compound  system  theory  remark  initial-state O 1s binding-energy shift (relative to its element's mean in the defect-free film) [eV]  initial-state O 1s binding-energy shift (relative to the same atom without the defect) [eV]
amorphous phase of In-Ga-Zn-O with 2:1:3 cation stoichiometry  O atom (bonded to 2 In and 1 Ga; 2.63 Å from the defect) at an O vacancy holding one H (charge +1; as H on metal; the missing O was bonded to 3 In and 1 Zn; nearest metals In at 2.0 Å, Zn at 2.3 Å, In at 2.4 Å, In at 2.5 Å and Zn at 2.8 Å)  r2SCAN  not checked against measurements; a learned potential made the glass; without the cell's charged background, about 0.2 eV higher per unit of positive charge; with the core hole its sign may differ  0.08  0.03